DFT results

Within r2SCAN+D3(BJ), Pt₂PdTeS₄Se in P1 is found to have a mean distance from Pd to its 6 nearest neighbours of 2.472 Å.